optB86b-vdW run on a bilayer of BiTeI (Te-Bi-I from the bottom) on BiTeI (I-Bi-Te from the bottom) in AcB CbA stacking, sites lettered from the bottom, anions in capitals (remark: not checked against measurements) finished: interlayer shear mode of rigid layers = 10.7 cm-1, interlayer breathing mode of rigid layers = 22.3 cm-1
rev-vdW-DF2 run on bilayer of GaSe-type GaInSe2 (Se-In-Ga-Se from the bottom) on GaSe-type GaInSe2 (Se-Ga-In-Se from the bottom) in AbbA BaaB stacking, anion positions in capital letters, lowest atomic plane first (remark: not checked against measurements) finished: interlayer shear mode of rigid layers = 11.8 cm-1, interlayer breathing mode of rigid layers = 24.7 cm-1
r2SCAN+rVV10 run on a parallel bilayer of CdI2-type ZnBr2 on HfSe2 in AbC BcA stacking, sites lettered from the bottom, anions in capitals, strained to a common lattice (remark: not checked against measurements; rough, as the fitted sliding curve is poor) finished: interlayer shear mode of rigid layers = 11.5 cm-1